DFT results

When SbPO4 (space group P2_1/m, No. 11) is calculated with derived from perturbation theory for the dielectric response (r2SCAN), the birefringence within the layers is 0.084. We ran derived from perturbation theory for the dielectric response (r2SCAN) on GaS (space group C2/m, No. 12) and found that its birefringence within the layers is 0.170. When Cd2Cl3 (space group C2/m, No. 12) is calculated with derived from perturbation theory for the dielectric response (r2SCAN), the birefringence within the layers is 0.078. When YSeCl (space group Pmmn) is calculated with derived from perturbation theory for the dielectric response (r2SCAN), the birefringence within the layers is 0.166. When BiSb3O6 (space group P1, No. 1) is calculated with derived from perturbation theory for the dielectric response (r2SCAN), the birefringence within the layers is 0.208. We ran derived from perturbation theory for the dielectric response (r2SCAN) on YBr4O(ClO2) (space group P-1, No. 2) and found that its birefringence within the layers is 0.656. We ran derived from perturbation theory for the dielectric response (r2SCAN) on Mg(SCN)2 (space group C2/m, No. 12) and found that its birefringence within the layers is 0.401. We ran derived from perturbation theory for the dielectric response (r2SCAN) on CuC4N3 (space group Ima2, No. 46) and found that its birefringence within the layers is 0.162. When LiAu(OH)2 (space group Ibam, No. 72) is calculated with derived from perturbation theory for the dielectric response (r2SCAN), the birefringence within the layers is 0.418. When ScSCl (space group Pmmn, No. 59) is calculated with derived from perturbation theory for the dielectric response (r2SCAN), the birefringence within the layers is 0.136. We ran derived from perturbation theory for the dielectric response (r2SCAN) on LuOAt (space group Pmmn, No. 59) and found that its birefringence within the layers is 0.289. We ran derived from perturbation theory for the dielectric response (r2SCAN) on FeOCl-type ZrNBr and found that its birefringence within the layers is 0.136. We ran derived from perturbation theory for the dielectric response (r2SCAN) on BiSeI (space group P2_1/m, No. 11) and found that its birefringence within the layers is 0.082. We ran derived from perturbation theory for the dielectric response (r2SCAN) on MoO2(OH) (space group P1, No. 1) and found that its birefringence within the layers is 0.312. We ran derived from perturbation theory for the dielectric response (r2SCAN) on Hf2GeN2I4 (space group Amm2, No. 38) and found that its birefringence within the layers is 0.393. We ran derived from perturbation theory for the dielectric response (r2SCAN) on ZrSe3 (space group P21/m) and found that its birefringence within the layers is 0.146. We ran derived from perturbation theory for the dielectric response (r2SCAN) on Au2BrF (space group Cmm2) and found that its birefringence within the layers is 0.140. We ran derived from perturbation theory for the dielectric response (r2SCAN) on PbPd(CN)4 (space group P2/c, No. 13) and found that its birefringence within the layers is 0.253. When LiC2H (space group P2_1/m, No. 11) is calculated with derived from perturbation theory for the dielectric response (r2SCAN), the birefringence within the layers is 0.089.